DFT (PBEsol) gives a single Cu adatom on the Rh(111) surface (remark: the same calculation in r2SCAN+rVV10 missed its lab check on metal adatoms) an E_ads (vs. isolated atom, negative = bound) of -3.428 eV.

DD-PBE0 predicts that V_O in amorphous Ga-Zn-O (Ga:Zn = 1:5 at. ratio) (number of atoms: 150, sample index: 7, Fermi level: CBM, reference: ½O2) (remark: a learned potential made the glass; not checked against measurements) has a minimum formation energy among the sites for charge 0 of 2.76 eV.

ωB97M-V//ωB97X-D3(BJ) gives the gas-phase dissociative electron attachment e⁻ + W(CO)3 → W(CO)2⁻ + CO (remark: not checked against measurements; spin-contaminated) a 0 K thermochemical limit for the reaction of 1.03 eV.

LAK on r2SCAN geometries predicts that a Zn atom (bonded to 3 O and 1 H; to 4 O without the defect; 1.80 Å from the defect) at interstitial H (charge -1; as H on metal; nearest metals Zn at 1.6 Å, Zn at 1.8 Å, Zn at 3.3 Å, Ga at 3.4 Å and Ga at 3.7 Å) in InGaZnO4 in a low-density amorphous state at 5.24 g/cm³ (remark: such values missed their lab check; a learned potential made the glass; usually not the lowest form at this charge) has a ⁶⁷Zn NMR quadrupolar coupling parameter C_Q of -23.6 MHz.

r2SCAN+rVV10 gives In-substituted Al0.83Sc0.17N in the layered hexagonal phase, kept flat, with In at 8.33% cation-site occupancy (zero pressure, one Al36Sc8In4N48 SQS) (remark: not checked against measurements) an a-axis length of 3.394 Å and a c lattice parameter of 4.293 Å.

hybrid DFT (HSE06) predicts that Mn_i diffusion in beta-Ga2O3 (space group C2/m) (path: the lowest for long-range travel along one line, charge +3) (remark: a rival form or path lies close; not checked against measurements) has a migration volume (positive if pressure raises the barrier) of -1.4 Å^3.

ωB97M-V//ωB97X-D3(BJ) gives the ZrCl3⁻ + NCO dissociation channel of gas-phase ZrCl3(NCO)⁻ (remark: not checked against measurements; a ground state's spin is unsure) a dissociation energy (T = 0 K) of 5.25 eV.

PBEsol + defect scattering theory gives the point defect Cr_Cu in cubic Cu (space group Fm-3m) (remark: the functionals differ widely) a specific residual resistivity (dilute limit) of 4.74 μΩ cm per at.%.

optB88-vdW//rev-vdW-DF2 gives CoO(Me-amd) adsorbed on Co(0001) (Me-amd: N,N'-dimethylacetamidinate) (remark: the same calculation in rev-vdW-DF2 missed its lab check) a ΔE_form, energy zero set by solid Co and CH4, NH3, H2O and H2 gases of 3.41 eV.

hybrid DFT (HSE06) gives monoclinic (P21/c) HfO2 with Ce on 12.5% of the cation sites, with the dopants clustered on neighbouring sites (stress-free, Hf28Ce4O64 cell) (remark: not checked against measurements) a pseudocubic short-axis length of 5.186 Å, an intermediate pseudocubic lattice parameter of 5.204 Å and a length of the longest pseudocubic cell edge of 5.363 Å.

r2SCAN+rVV10 gives an m-Hf0.5Zr0.5O2 (001) slab in vacuum (P21/c, 7 cation layers) (alternating Hf and Zr planes, bare surfaces) (remark: not checked against measurements) an average cation Bader charge in cation layer 1 (counted from the surface with the higher vacuum level) of 2.60 e, an average cation Bader charge in cation layer 2 (counted from the surface with the higher vacuum level) of 2.66 e, an average cation Bader charge in cation layer 3 (counted from the surface with the higher vacuum level) of 2.66 e, an average cation Bader charge in cation layer 4 (counted from the surface with the higher vacuum level) of 2.66 e, an average cation Bader charge in cation layer 5 (counted from the surface with the higher vacuum level) of 2.66 e and an average cation Bader charge in cation layer 6 (counted from the surface with the higher vacuum level) of 2.66 e.

r2SCAN-D4//ωB97X-D3(BJ) gives the gas-phase abstraction WH2Cp2 + Cl → WHCp2 + HCl (remark: the same calculation in ωB97M-V missed its lab check on activation energies; the saddle lies below the separated products; strong spin-orbit coupling is left out) a ΔH‡ (298 K, doublet path, vs. separated reactants) of -154.1 kJ/mol.

r2SCAN+rVV10//rev-vdW-DF2 predicts that Ni(acac) adsorbed on Al/Ni-terminated NiAl(110) precovered with 6.4 O per nm² (0.94 nm² cell, acac: acetylacetonate) (remark: the same calculation in rev-vdW-DF2 missed its lab check on clean surfaces; the surface itself rearranges; the search may have missed a lower arrangement of the layer) has a formation energy relative to Ni(s), CH4(g), H2O(g) and H2(g) of 4.96 eV and a change in adsorption energy relative to the clean surface (positive = weaker binding) of -0.24 eV.

rev-vdW-DF2 predicts that solid Ni(C6H9O2)2 (C6H9O2 has SMILES CC(=O)C(C)=C(C)[O-]) (crystal of discrete molecules packed in P-1, 1 f.u. in the primitive cell) has an average length of the Ni–O bonds of 1.837 Å, a shortest C···H contact between neighbouring molecules of 2.73 Å, a shortest H···H contact between neighboring molecules of 2.19 Å, a shortest O···H contact between neighbouring molecules of 2.65 Å and a shortest Ni···C contact between neighbouring molecules of 3.25 Å.

DD-r2SCAN predicts that the point defect P_O in bixbyite In2O3 (lowest-energy structure taken separately for each charge) (remark: not checked against measurements) has a relaxation volume in charge state +1 with the Fermi level at the valence band maximum of 15.5 Å^3, a relaxation volume ΔV_rel of the +1 charge state, Fermi energy at the conduction band edge of 21.2 Å^3, a (dE_f/dε_∥)_min over orientations, (001) biaxial strain, tension positive, q = +1, E_F = E_VBM of -293 meV/%, a max. slope of formation energy vs. (001) biaxial tensile strain across orientational variants of the defect, q = +1, E_F = VBM of 21 meV/%, a dE_f/dε for uniaxial stress ∥ [110] (ε > 0 in tension, q = +1, E_F = E_VBM, min. over orientations) of -152 meV/% and a maximum strain derivative of the defect formation energy over orientations, uniaxial tension along [110], charge state +1, Fermi level at the VBM of 43 meV/%.

PBE0-D3(BJ)//ωB97X-D3(BJ) gives the electron-induced dipolar dissociation of gaseous ZrHCl into Cl⁻ and ZrH⁺ (remark: not checked against measurements) a 0 K thermochemical limit for the reaction of 8.29 eV.

r2SCAN+rVV10 gives wurtzite GaN co-doped with Zn (25% of cation sites) and Zr (25% of cation sites) (zero pressure, one Ga24Zn12Zr12N48 SQS) an ECN of N of 3.9 and a mean N bond length of 2.002 Å.

r2SCAN-D4//ωB97X-D3(BJ) gives the gas-phase ion-pair formation e⁻ + GeCl2(thf) → GeCl(thf)⁺ + Cl⁻ + e⁻ (thf: tetrahydrofuran) (remark: not checked against measurements) a 0 K thermochemical limit for the reaction of 6.55 eV.

rev-vdW-DF2 on r2SCAN+rVV10 geometries gives one tin atom on a free-standing, defect-free hexagonal BN monolayer (remark: not checked against measurements; assumes that the spin changes freely) a through-sheet diffusion barrier from where the atom lands of 8.40 eV.

ωB97M-V//ωB97X-D3(BJ) gives formation of the OH⁻ fragment ion from gas-phase Al(OH)3⁻ by neutral loss of Al(OH)2 (remark: not checked against measurements; the ion is at best metastable) a dissociation energy (T = 0 K) of 3.79 eV.

DFT (PBEsol) predicts that H migration by the interstitial mechanism in zinc-blende GaAs (space group F-43m) (path: the lowest for long-range travel, charge -1) has a diffusion barrier of 0.81 eV.

RPBE//rev-vdW-DF2 predicts that POF3* → PF3* + O* on Ir(111) (remark: not checked against measurements) has a reaction energy at infinite separation of the adsorbed species of -0.85 eV.

HSE06//r2SCAN+rVV10 predicts that a rearranged form of bare β-Si3N4(0001), after replacing 2 N by 3 O at 0.7 places per nm² (lateral cell area of 1.50 nm²) has a highest occupied energy level in the top half of the slab with respect to vacuum of -7.11 eV and a CBM of the slab's upper half vs. vacuum of -2.97 eV.

ωB97M-V//ωB97X-D3(BJ) predicts that the GeH2⁻ + PH3 channel of dissociative attachment to GeH2(PH3) in the gas phase (remark: not checked against measurements) has a 0 K thermochemical limit for the reaction of -0.26 eV.